{"compound": "θ-Al2O3", "system": "silicon dopant on an aluminum site complexed with a hafnium dopant on an aluminum site (Si_Al–Hf_Al), ground-state structure at each charge state q", "method": "DD-r²SCAN", "remark": "not checked against measurements", "charge-state -2 relaxation volume, Fermi level pinned to the valence band edge [Å^3]": 15.0, "relaxation volume in charge state -2 with the Fermi level at the conduction band minimum [Å^3]": 0.5, "gradient of formation energy against tensile biaxial strain, (001) plane, charge -2, p-type limit (E_F at VBM) [meV/%]": -153, "formation energy strain slope, uniaxial tension ∥ [100], q = -2, E_F − E_VBM = 0 [meV/%]": 7}
{"compound": "monoclinic HfO2", "system": "tantalum dopant on a hafnium site complexed with a nitrogen dopant on an oxygen site (Ta_Hf–N_O), ground-state structure at each charge state q", "method": "DD-r²SCAN", "remark": "the supercell may bias an open shell's anisotropy; not checked against measurements", "gradient of formation energy against tensile biaxial strain, (001) plane, charge -1, p-type limit (E_F at VBM) [meV/%]": -25, "formation energy strain slope, uniaxial tension ∥ [100], q = -1, E_F − E_VBM = 0 [meV/%]": -61}
{"compound": "alpha-quartz SiO2", "space_group": "P3221", "system": "zirconium dopant on a silicon site complexed with a fluorine dopant on an oxygen site (Zr_Si–F_O), charge 0, spin 1/2, about C1 symmetry, nucleus: Si with 3 O at 1.61 to 1.62 Å and 1 F at 1.69 Å, 3.01 Å from the atom with the most spin", "method": "DD-PBE0 on HSE06 geometries", "remark": "this charge is never the stable one; the isotropic part lacks core polarization", "²⁹Si isotropic hf coupling (A_xx + A_yy + A_zz)/3 [MHz]": -97.8, "axial spin-dipolar term b of the ²⁹Si A-tensor (A∥ = a_iso + 2b) [MHz]": -11.5}
{"compound": "amorphous oxide with a metal composition of In:Ga:Zn = 1:4:1", "system": "Ga atom (bonded to 5 O; 3.90 Å from the defect) at an O vacancy (charge 0; the missing O was bonded to 1 In, 2 Ga and 1 Zn; nearest metals Ga at 1.5 Å, Zn at 1.8 Å, In at 2.3 Å, Ga at 2.8 Å and Zn at 3.1 Å)", "method": "DFT (r2SCAN)", "remark": "not checked against measurements; a learned potential made the glass; with the core hole its sign may differ", "initial-state gallium 1s core-electron binding energy minus its mean value in the film without defects [eV]": 0.06, "initial-state contribution to the Ga 1s binding energy shift, referenced to the same atom with no defect present [eV]": 0.04}